Computed values

Crystal  Space group  experiment  Functional  Result
Ge26Te3Se  Pm  -  DFT-HSE06  calculated lowest direct bandgap 0.09 eV
ZnAlAsTe  R3m, #160  -  HSE06+D3  calculated lowest direct bandgap 2.09 eV; volumetric mass density 4.98 g cm⁻³
Mg2SeS  R-3m  -  DFT-HSE06  calculated lowest direct bandgap 3.75 eV; calculated electronic band gap E_g with SOC included 2.77 eV
ZnPdO3  R-3, #148  -  DFT-HSE06  calculated lowest direct bandgap 3.03 eV; calculated electronic band gap E_g with SOC included 2.89 eV; volumetric mass density 6.91 g cm⁻³; energy above the convex hull of competing phases 73 meV per atom
Tl2SrO2  R-3m  -  DFT-HSE06  calculated lowest direct bandgap 2.54 eV; calculated electronic band gap E_g with SOC included 2.35 eV
TlSr2RuO6  P2_1/c, #14  -  DFT-HSE06  calculated lowest direct bandgap 2.12 eV
Cs2Y2Ti3O10  C2/c, #15  -  r2SCAN+U+rVV10  calculated lowest direct bandgap 2.69 eV
TeSe  P3_221, #154  Se0.5Te0.5 (alloy, P3121): optical gap = 0.75 eV (approximate, nominal composition, optical absorption)  HSE06+D3  calculated lowest direct bandgap 0.87 eV; calculated electronic band gap E_g with SOC included 0.66 eV; volumetric mass density 6.14 g cm⁻³; energy above the convex hull of competing phases 1 meV per atom